DFT results

[r2SCAN+rVV10] Al3SbTe3 in Pna21, No. 33: volume per atom = 31.3 A^3/atom
[r2SCAN+rVV10] Y8HfN8F2 in R-3m, face: (0 1 14): mean surface energy of the equilibrium morphology = 0.65 J/m2, fractional area of the dominant set of symmetry-equivalent faces on the Wulff polyhedron = 69 %, flatness of the equilibrium crystal shape = 4.73, degree of elongation of the equilibrium particle shape = 1, sphericity of the equilibrium crystal shape = 0.60, E_f of a 5 nm nanoparticle = -2.232 eV atom⁻¹
[the study of a defect (r2SCAN, against HSE06's band edges)] Li5MgNbN4 in Pmmn, C on N's site: defect formation energy at mid-gap under the most favorable growth conditions = 1.75 eV
[r2SCAN] Zr8C5O4(20-1) slab in C2/m, No. 12: hydrogen adsorption energy calculated with the r²SCAN functional = 0.09 eV
[r2SCAN] ScRe3Al8 in P6/mmm, No. 191: magnetic moment per atom = 0.00 μB per atom
[r2SCAN+rVV10] RuTeSe in P213: volume per atom = 19.8 A^3/atom
[r2SCAN+rVV10] K2ScSbSe4(11-20) slab in R-3m, No. 166: surface energy = 0.46 J/m2
[r2SCAN] TiMoN2 in Pmmn, No. 59: K0 = 331 GPa
[r2SCAN] Dy2Ru2GaSi3 in Amm2, No. 38, neutral Dy monovacancy (VDy) (remark: 4f moments left out): total magnetic moment change ΔM upon vacancy formation = 0.00 Bohr magnetons
[r2SCAN] NaSc2Ti6Mo2N11 in R-3m, No. 166: mass density = 5.60 g/cc, energy above the lowest-energy combination of other phases = 25 meV atom⁻¹, E_coh = 6.20 eV atom⁻¹, density of states at the Fermi level = 0.31 per eV per atom
[r2SCAN+rVV10] NdScSi in I4/mmm: mean surface energy of the equilibrium morphology = 1.23 J/m2, fractional area of the dominant set of symmetry-equivalent faces on the Wulff polyhedron = 41 %, flatness of the equilibrium crystal shape = 1.37, degree of elongation of the equilibrium particle shape = 1, sphericity of the equilibrium crystal shape = 0.91, E_f of a 5 nm nanoparticle = -0.476 eV atom⁻¹
[G0W0 from r2SCAN (with r2SCAN's spin-orbit coupling added)] ZnInAlSnN4 in P21, No. 4: calculated Eg^dir (G0W0+SOC) = 2.22 eV, lowest direct bandgap relative to the fundamental bandgap (one-shot GW with spin-orbit interaction) = 0.00 eV
[vdW-DF-cx] Pb2ThO4 in I4/mmm: volume per atom = 17.5 A^3/atom
[a learned potential (on structures that it relaxed and DFT didn't)] BaCeO3 in Pnma, No. 62, ion: O, by: vacancy, directions: 1: MLIP migration energy for vacancy-mediated O diffusion along the most favorable pathway = 0.46 eV
[r2SCAN] Ba2Mg4Cu6Si3 in R-3m, No. 166: mass density = 4.85 g/cc, energy above the lowest-energy combination of other phases = 59 meV atom⁻¹, E_coh = 3.45 eV atom⁻¹, density of states at the Fermi level = 0.24 per eV per atom
[r2SCAN] Pd7Te2 in R-3, (01-12) surface: Ead (intact CH4, r2SCAN) = -0.20 eV
[r2SCAN] BiTeO4 in Cc: mass density = 7.90 g/cc, energy above the lowest-energy combination of other phases = -17 meV atom⁻¹, E_coh = 3.88 eV atom⁻¹
[r2SCAN] Ca4SiTe2 in Cc: volume per atom = 29.2 A^3/atom
[r2SCAN] ordered Mg0.25Zn0.75Te in P-43m, No. 215: volume per atom = 29.9 A^3/atom
[PBEsol] Nb2CoOsSn2 in I-42d, No. 122: mass density = 10.06 g/cc, energy above the lowest-energy combination of other phases = 115 meV atom⁻¹, density of states at the Fermi level = 0.97 per eV per atom
[r2SCAN] Cu3Ga2IrO6 in P63/mcm, No. 193: G-modulus = 58 GPa, elastic modulus (E) = 157 GPa
[HSE06] NaSrSb in F-43m: calculated energy band gap = 2.22 eV
[r2SCAN+rVV10] Rb4Sc3Sb3Se8 in P-3m1, No. 164: mass density = 4.81 g/cc, energy above the lowest-energy combination of other phases = 54 meV atom⁻¹, E_coh = 3.91 eV atom⁻¹
[r2SCAN] Sc2Fe3Co(100) slab in P4332, No. 212: work function Φ = 3.51 eV
[r2SCAN] UHf3C4 in I-43m: volume per atom = 13.2 A^3/atom
[r2SCAN] NaNbO3(01-15) slab in R3c, No. 161: surface energy = 1.03 J/m2
[HSEsol] YMgReN4 in P4122, No. 91: ΔHf = -0.78 eV atom⁻¹
[r2SCAN+rVV10] Mg3SiTe in P63mc, (0001) surface: surface energy = 0.11 J/m2
[HSE06] Cs2BaZn4Ga4Sb8O32 in P-4, No. 81: calculated energy band gap = 3.53 eV
[r2SCAN] Fe8Ga(60-1) slab in C2/m, No. 12: work function Φ = 4.79 eV
[r2SCAN+rVV10] OsIr2 in P3112, (11-22) surface: surface energy = 3.60 J/m2
[RPBE] FeCoB(211) slab in P4/mbm, No. 127, slab: large: ΔE_C (RPBE) = 1.81 eV, ΔE_O (RPBE) = -0.57 eV, ΔE_C* − ΔE_O* (RPBE) = 2.38 eV